Computed values

Pt7Zn in Fm-3m, No. 225 by r²SCAN → ħω_p 7.26 eV, rms Fermi velocity ⟨v_F²⟩^(1/2) 4.98 ×10⁵ m/s, ρ·λ 5.17 ×10⁻¹⁶ Ω m²
YPt2Sn2 in P4/nmm, No. 129 by r²SCAN → ħω_p 5.04 eV, rms Fermi velocity ⟨v_F²⟩^(1/2) 6.65 ×10⁵ m/s, ρ·λ 13.6 ×10⁻¹⁶ Ω m², lowest free-carrier plasma energy 4.88 eV, plasma frequency along the direction where it is highest 5.12 eV, figure of merit ρλ along the optimal transport axis 12.9 ×10⁻¹⁶ Ω m²
ScB9N in R-3m, No. 166 by r²SCAN → ħω_p 2.19 eV, rms Fermi velocity ⟨v_F²⟩^(1/2) 4.15 ×10⁵ m/s, ρ·λ 46.0 ×10⁻¹⁶ Ω m², lowest free-carrier plasma energy 1.79 eV, plasma frequency along the direction where it is highest 2.36 eV, figure of merit ρλ along the optimal transport axis 42.4 ×10⁻¹⁶ Ω m²
Ti6SiTe2 in P-62m, No. 189 by r²SCAN → ħω_p 1.44 eV, rms Fermi velocity ⟨v_F²⟩^(1/2) 1.48 ×10⁵ m/s, ρ·λ 39.6 ×10⁻¹⁶ Ω m², lowest free-carrier plasma energy 1.25 eV, plasma frequency along the direction where it is highest 1.77 eV, figure of merit ρλ along the optimal transport axis 28.0 ×10⁻¹⁶ Ω m²
Ba2Cu3ZnGe4 in P-4m2, No. 115 by r²SCAN → ħω_p 4.73 eV, rms Fermi velocity ⟨v_F²⟩^(1/2) 6.53 ×10⁵ m/s, ρ·λ 14.9 ×10⁻¹⁶ Ω m², lowest free-carrier plasma energy 3.13 eV, plasma frequency along the direction where it is highest 5.35 eV, figure of merit ρλ along the optimal transport axis 11.6 ×10⁻¹⁶ Ω m²
Zn4Ga3Al in C2/m, No. 12 by r²SCAN → ħω_p 6.99 eV, rms Fermi velocity ⟨v_F²⟩^(1/2) 10.7 ×10⁵ m/s, ρ·λ 11.6 ×10⁻¹⁶ Ω m², lowest free-carrier plasma energy 6.38 eV, plasma frequency along the direction where it is highest 7.42 eV, figure of merit ρλ along the optimal transport axis 10.3 ×10⁻¹⁶ Ω m²
Hf2CoRh in P4/mmm, No. 123 by r²SCAN → ħω_p 5.12 eV, rms Fermi velocity ⟨v_F²⟩^(1/2) 5.54 ×10⁵ m/s, ρ·λ 10.8 ×10⁻¹⁶ Ω m², lowest free-carrier plasma energy 4.65 eV, plasma frequency along the direction where it is highest 5.94 eV, figure of merit ρλ along the optimal transport axis 8.19 ×10⁻¹⁶ Ω m²
SrAuIn in Pnma by r²SCAN → ħω_p 3.30 eV, rms Fermi velocity ⟨v_F²⟩^(1/2) 5.39 ×10⁵ m/s, ρ·λ 26.5 ×10⁻¹⁶ Ω m², lowest free-carrier plasma energy 2.74 eV, plasma frequency along the direction where it is highest 3.57 eV, figure of merit ρλ along the optimal transport axis 22.8 ×10⁻¹⁶ Ω m²
Mg5AuIn2 in Pbam, No. 55 by r²SCAN → ħω_p 5.82 eV, rms Fermi velocity ⟨v_F²⟩^(1/2) 9.09 ×10⁵ m/s, ρ·λ 14.0 ×10⁻¹⁶ Ω m², lowest free-carrier plasma energy 5.46 eV, plasma frequency along the direction where it is highest 6.21 eV, figure of merit ρλ along the optimal transport axis 12.8 ×10⁻¹⁶ Ω m²
Rb3SrCe2O6 in C2/m by r2SCAN+U → ħω_p 0.23 eV, rms Fermi velocity ⟨v_F²⟩^(1/2) 0.22 ×10⁵ m/s, ρ·λ 207 ×10⁻¹⁶ Ω m², lowest free-carrier plasma energy 0.07 eV, plasma frequency along the direction where it is highest 0.29 eV, figure of merit ρλ along the optimal transport axis 141 ×10⁻¹⁶ Ω m²
CrZn4 in I4/m, No. 87 by r²SCAN → ħω_p 5.84 eV, rms Fermi velocity ⟨v_F²⟩^(1/2) 8.26 ×10⁵ m/s, ρ·λ 12.3 ×10⁻¹⁶ Ω m², lowest free-carrier plasma energy 5.77 eV, plasma frequency along the direction where it is highest 5.87 eV, figure of merit ρλ along the optimal transport axis 12.1 ×10⁻¹⁶ Ω m²
SrLaIn6 in Pmm2 by r²SCAN → ħω_p 3.83 eV, rms Fermi velocity ⟨v_F²⟩^(1/2) 6.21 ×10⁵ m/s, ρ·λ 22.7 ×10⁻¹⁶ Ω m², lowest free-carrier plasma energy 2.58 eV, plasma frequency along the direction where it is highest 4.56 eV, figure of merit ρλ along the optimal transport axis 17.4 ×10⁻¹⁶ Ω m²